r²SCAN with semicore states predicts that an O atom (bonded to 1 In and 3 Zn at 1.94 to 2.08 Å) in amorphous 1:1:2 indium-gallium-zinc oxide (defect-free, melt-quenched sample 4) (remark: such values missed their lab check; a learned potential made the glass) has an electric quadrupole coupling constant C_Q of the O-17 nucleus of -2.25 MHz.
LAK on r²SCAN geometries gives an O atom (bonded to 2 In, 1 Ga and 1 Zn; 3.26 Å from the defect) (the lower in coupling of 2 such) at an O vacancy holding two H (charge +2; as one H on metal and a hydroxyl; the missing O was bonded to 1 Ga and 3 Zn; nearest metals Zn at 1.8 Å, Zn at 1.9 Å, Zn at 2.7 Å, Ga at 3.1 Å and In at 3.4 Å) in amorphous InGaZnO4 (remark: such values missed their lab check; a learned potential made the glass) an electric quadrupole coupling constant C_Q of the O-17 nucleus of 2.18 MHz.
LAK on r²SCAN geometries predicts that an O atom (neighbours Ga at 1.82 Å (which has 4 O), Zn at 1.94 Å (4 O), Zn at 1.98 Å (4 O); 2.89 Å from the defect) at an O vacancy (charge +2; the missing O was bonded to 3 Ga; nearest metals Ga at 2.3 Å, Ga at 2.6 Å, Ga at 2.8 Å, Ga at 2.8 Å and Zn at 2.9 Å) in amorphous 1:3:2 indium-gallium-zinc oxide (remark: such values missed their lab check; a learned potential made the glass) has an electric quadrupole coupling constant C_Q of the O-17 nucleus of 4.47 MHz and a η (EFG) of 0.59.
HSE06 on r²SCAN geometries predicts that an O atom (bonded to 3 In; to 4 In without the defect; 1.53 Å from the defect) at interstitial H (charge +1; as a hydroxyl; nearest metals Zn at 2.3 Å, Zn at 2.3 Å, Zn at 2.5 Å, In at 2.6 Å and In at 2.7 Å) in amorphous In-Ga-Zn oxide (In:Ga:Zn = 3:1:2) (remark: such values missed their lab check; a learned potential made the glass; the sign means little, as η is near 1) has an electric quadrupole coupling constant C_Q of the O-17 nucleus of 2.98 MHz.